Calculated properties

crystal; symmetry; functional; remark; result
BeNaSb; P6_3/mmc, #194; r2SCAN; -; "magnitude of e²qQ/h at the Be site 1.11 MHz; highest pure quadrupole resonance frequency of beryllium 0.554 MHz; antimony electric field gradient (Vzz) 5.28 ×10²¹ V/m²; asymmetry parameter of the electric field gradient at Sb 0.00; magnitude of e²qQ/h at the Sb site 69.3 MHz; highest pure quadrupole resonance frequency of antimony 20.8 MHz"
RhK2O3; P6_3/mcm, #193; r2SCAN; -; "formation energy relative to the convex hull 2 meV per atom; atomization energy per atom 3.90 eV per atom; crystallographic density Dx 4.39 g/cm³"
AcBO3; Pnma, #62; r2SCAN; -; "DOS effective mass md* of the conduction band 0.48 m_0; effective DOS Nc (T = 300 K) 8.2e+18 per cm³; gap to the next-higher conduction band 0.23 eV; mh 2.6 m_0; mh* (DOS) 5.5 m_0; NV (300 K) 3.2e+20 per cm³"
MnSeO3; P2_1/c, #14; r²SCAN+U; -; "bulk modulus divided by modulus of rigidity 2.55; longitudinal speed of sound 3.73 km/s; sound velocity vT (shear mode) 1.89 km/s; Debye-averaged speed of sound 2.12 km/s; θ_Debye 256 K; minimum lattice thermal conductivity 0.69 W/(m K)"
Bi2PdZr6; P-62m, #189; r2SCAN; -; density of states at the Fermi level with spin-orbit coupling 0.65 per eV per atom
C16H22O2; P-1, #2; r²SCAN+rVV10; -; bulk modulus 11 GPa
TaSr2Na3S6; C2/m, #12; r2SCAN; -; effective mass of electrons 1.20 m_0
SnMg2K4Ge; Amm2, #38; r2SCAN; -; "germanium electric field gradient (Vzz) -1.67 ×10²¹ V/m²; asymmetry parameter of the electric field gradient at Ge 0.42; magnitude of e²qQ/h at the Ge site 7.91 MHz; highest pure quadrupole resonance frequency of germanium 1.30 MHz"
SrBaGeO4; P2_12_12_1, #19; r2SCAN; -; "average Ba Bader charge 1.59 e; average Sr Bader charge 1.64 e; average Ge Bader charge 2.35 e; average O Bader charge -1.40 e"
RuMoV6; P4/mmm, #123; r2SCAN; -; formation energy from the elements -0.21 eV per atom
C7H8N2OS; P2_1/c, #14; r²SCAN+rVV10; -; atomic volume 9.8 Å³ per atom
Fe9Ca4O17; P1, #1; r²SCAN+U; -; "average atomic basin volume of calcium from Bader analysis 11.7 Å^3; average atomic basin volume of iron from Bader analysis 8.7 Å^3; average atomic basin volume of oxygen from Bader analysis 13.6 Å^3"
Np3ScK4O12; C2/m, #12; r²SCAN+U; -; total spin mag. moment incl. SO coupling 1.90 μB per formula unit
Ba(OH)Br·2H2O; P4/nmm, #129; r²SCAN+rVV10; -; "electron occupation of the 4p subshell per bromine atom 5.8; DOS-weighted average of E − E_VBM over occupied Br 4p states -0.80 eV"
InScSr2Se5; Cmc2_1, #36; r²SCAN+rVV10; -; "scandium electric field gradient (Vzz) 0.81 ×10²¹ V/m²; asymmetry parameter of the electric field gradient at Sc 0.03; magnitude of e²qQ/h at the Sc site 4.33 MHz; highest pure quadrupole resonance frequency of scandium 0.929 MHz; indium electric field gradient (Vzz) 12.3 ×10²¹ V/m²; asymmetry parameter of the electric field gradient at In 0.77"
NpY2Rb3Se6; C2/m, #12; r²SCAN+rVV10; -; formation energy from the elements -1.96 eV per atom
Sn2Mg2Ba; P4/nmm, #129; r2SCAN; -; "electron occupation of the 5p subshell per barium atom 6.0; EF-referenced center of mass of the occupied Ba 5p partial DOS -14.20 eV; electron occupation of the 5s subshell per tin atom 1.7; EF-referenced center of mass of the occupied Sn 5s partial DOS -7.45 eV; electron occupation of the 5p subshell per tin atom 4.0; EF-referenced center of mass of the occupied Sn 5p partial DOS -2.16 eV"
Ag2ScLa; P4/mmm, #123; r2SCAN; -; formation energy from the elements -0.25 eV per atom
Mo2Sm2O7; I4_1/a, #88; r²SCAN+U; -; "total mag. moment w/o 4f contribution 4 μB per formula unit; non-4f contribution to the magnetisation 0.33 T"
Sn2SbTe; I4_1/amd, #141; r²SCAN+rVV10; metallic, and in good metals electrons carry most of the heat; "bulk modulus divided by modulus of rigidity 1.92; longitudinal speed of sound 3.64 km/s; sound velocity vT (shear mode) 2.02 km/s; Debye-averaged speed of sound 2.25 km/s; θ_Debye 216 K; minimum lattice thermal conductivity 0.45 W/(m K)"
AcLa3Cs4Te8; R-3m, #166; r²SCAN+rVV10; -; "formation energy relative to the convex hull 2 meV per atom; atomization energy per atom 4.24 eV per atom; crystallographic density Dx 5.23 g/cm³; formation enthalpy with spin-orbit coupling -1.757 eV per atom"
Mg4LaGe2; P4_2/mnm, #136; r2SCAN; -; "position of the reflectivity dip 480 nm; reflectance at the local minimum of the reflection spectrum 51 %"
HfGd2O5; C2/c, #15; r2SCAN; -; "nearest-neighbour bond length d(Hf–O) 2.07 Å; nearest-neighbour bond length d(Gd–O) 2.21 Å"
CaHfBi2; R3m; r²SCAN+rVV10; -; "calcium electric field gradient (Vzz) -1.48 ×10²¹ V/m²; asymmetry parameter of the electric field gradient at Ca 0.00; magnitude of e²qQ/h at the Ca site 1.46 MHz; highest pure quadrupole resonance frequency of calcium 0.313 MHz; hafnium electric field gradient (Vzz) -7.70 ×10²¹ V/m²; asymmetry parameter of the electric field gradient at Hf 0.00"